DFT results

## clean (110)-oriented AlAs surface, neutral Si atom on As's site, surface cell area 1.36 nm²
RPBE//r2SCAN+rVV10 results
remark: r2SCAN+rVV10 missed its lab check
segregation energy from the sixth atomic layer to the top atomic layer (negative if favourable): -0.18 eV
segregation energy from the sixth atomic layer to the third atomic layer (negative if favourable): 0.09 eV
segregation energy from the sixth atomic layer to the fourth atomic layer (negative if favourable): -0.02 eV

## clean (10-10)-oriented InN surface, neutral Ca atom on In's site, surface cell area 1.61 nm²
r2SCAN+rVV10 results
remark: this method missed its lab check; may include the trapping of the dopant's carrier
segregation energy from the sixth atomic layer to the top atomic layer (negative if favourable): -1.66 eV
segregation energy from the sixth atomic layer to the second atomic layer (negative if favourable): -0.18 eV
segregation energy from the sixth atomic layer to the third atomic layer (negative if favourable): -0.34 eV
segregation energy from the sixth atomic layer to the fourth atomic layer (negative if favourable): -0.17 eV

## clean GaSb(110), neutral P atom on Sb's site, 1.58 nm² cell
rev-vdW-DF2//r2SCAN+rVV10 results
remark: r2SCAN+rVV10 missed its lab check
segregation energy from the sixth atomic layer to the top atomic layer (negative if favourable): 0.23 eV
segregation energy from the sixth atomic layer to the second atomic layer (negative if favourable): -0.05 eV
segregation energy from the sixth atomic layer to the third atomic layer (negative if favourable): 0.07 eV
segregation energy from the sixth atomic layer to the fourth atomic layer (negative if favourable): -0.01 eV

## clean (110)-oriented InAs surface, neutral Ga atom on In's site, surface cell area 1.57 nm²
RPBE//r2SCAN+rVV10 results
remark: r2SCAN+rVV10 missed its lab check
segregation energy from the sixth atomic layer to the top atomic layer (negative if favourable): 0.05 eV
segregation energy from the sixth atomic layer to the second atomic layer (negative if favourable): 0.01 eV
segregation energy from the sixth atomic layer to the third atomic layer (negative if favourable): -0.02 eV
segregation energy from the sixth atomic layer to the fourth atomic layer (negative if favourable): 0.00 eV

## clean (110)-oriented InSb surface, neutral Ge atom on In's site, surface cell area 1.80 nm²
rev-vdW-DF2//r2SCAN+rVV10 results
remark: r2SCAN+rVV10 missed its lab check
segregation energy from the sixth atomic layer to the top atomic layer (negative if favourable): -0.18 eV
segregation energy from the sixth atomic layer to the second atomic layer (negative if favourable): -0.08 eV
segregation energy from the sixth atomic layer to the third atomic layer (negative if favourable): -0.07 eV
segregation energy from the sixth atomic layer to the fourth atomic layer (negative if favourable): 0.00 eV

## clean (110)-oriented GaP surface, neutral Si atom on Ga's site, surface cell area 1.25 nm²
rev-vdW-DF2//r2SCAN+rVV10 results
remark: r2SCAN+rVV10 missed its lab check
segregation energy from the sixth atomic layer to the top atomic layer (negative if favourable): -0.60 eV
segregation energy from the sixth atomic layer to the second atomic layer (negative if favourable): -0.48 eV
segregation energy from the sixth atomic layer to the third atomic layer (negative if favourable): -0.34 eV
segregation energy from the sixth atomic layer to the fourth atomic layer (negative if favourable): -0.22 eV

## clean (110)-oriented GaP surface, neutral S atom on P's site, surface cell area 1.25 nm²
r2SCAN+rVV10 results
remark: this method missed its lab check; may include the trapping of the dopant's carrier
segregation energy from the sixth atomic layer to the top atomic layer (negative if favourable): -1.00 eV
segregation energy from the sixth atomic layer to the second atomic layer (negative if favourable): -0.39 eV
segregation energy from the sixth atomic layer to the third atomic layer (negative if favourable): -0.31 eV
segregation energy from the sixth atomic layer to the fourth atomic layer (negative if favourable): -0.24 eV

## clean (110)-oriented AlAs surface, neutral Be atom on Al's site, surface cell area 1.36 nm²
rev-vdW-DF2//r2SCAN+rVV10 results
remark: r2SCAN+rVV10 missed its lab check; may include the trapping of the dopant's carrier
segregation energy from the sixth atomic layer to the top atomic layer (negative if favourable): -0.13 eV
segregation energy from the sixth atomic layer to the second atomic layer (negative if favourable): 0.07 eV
segregation energy from the sixth atomic layer to the third atomic layer (negative if favourable): 0.00 eV
segregation energy from the sixth atomic layer to the fourth atomic layer (negative if favourable): -0.01 eV

## clean InP(110), neutral Cd atom on In's site, 1.47 nm² cell
HSE06-D3(BJ)//r2SCAN+rVV10 results
remark: r2SCAN+rVV10 missed its lab check; its electronic state is in doubt
segregation energy from the sixth atomic layer to the top atomic layer (negative if favourable): -0.57 eV
segregation energy from the sixth atomic layer to the second atomic layer (negative if favourable): -0.04 eV
segregation energy from the sixth atomic layer to the third atomic layer (negative if favourable): -0.06 eV
segregation energy from the sixth atomic layer to the fourth atomic layer (negative if favourable): -0.02 eV

## hydrogen-terminated Ge(110) surface, neutral Te atom on Ge's site, surface cell area 1.36 nm²
rev-vdW-DF2//r2SCAN+rVV10 results
remark: r2SCAN+rVV10 missed its lab check
segregation energy from the sixth atomic layer to the top atomic layer (negative if favourable): -1.14 eV
segregation energy from the sixth atomic layer to the third atomic layer (negative if favourable): -0.03 eV
segregation energy from the sixth atomic layer to the fourth atomic layer (negative if favourable): -0.04 eV
segregation energy from the sixth atomic layer to the top atomic layer, with that site's H gone to the gas as ½ H2 (negative if favourable): -1.53 eV